First-principles data

Crystal & Symmetry & Theory & Mean electron mass [electron masses] \\
\hline
rhombohedral CaGeTe$_2$ & R$\bar{3}$m, rhombohedral & mBJ & 0.27 \\
tetragonal ordered Cs$_{0.5}$Na$_{0.5}$MgAs & P4mm, tetragonal & HSE06 & 0.17 \\